Simulation summary

Q: What does BSE on r2SCAN give for N3Na3W (space group Cc, no. 9)?
A: The X-ray linear dichroism (XLD) at the nitrogen K edge is 5.18 Mb and the E_CBM − E_peak for the first N K-edge XANES peak (BSE) is 0.7 eV.

Q: What does HSEsol give for chalcopyrite ZGP?
A: The total magnetic moment per atom is 0.00 μB per atom.

Task: estimate the DFT (r2SCAN) result for an As2Hf3(1 0 0) slab (space group Pnma, no. 62).
Answer: work function φ 4.02 eV

Task: estimate the HSE06+D3 result for F6HfIn2 (space group P-3m1, no. 164).
Answer: highest Γ-point phonon frequency without LO–TO splitting (HSE06) 618 cm-1, HSE06 Raman efficiency of the most intense line above 50 cm⁻¹ 7264.3 10⁻⁹ per cm and steradian, strongest-peak-to-total Raman area ratio A_peak/A_total (HSE06) 95 %, HSE06 Raman efficiency summed over all non-longitudinal modes above 50 cm⁻¹ 7656.7 10⁻⁹ per cm and steradian and wavenumber of the most intense Raman band calculated with HSE06 84 cm-1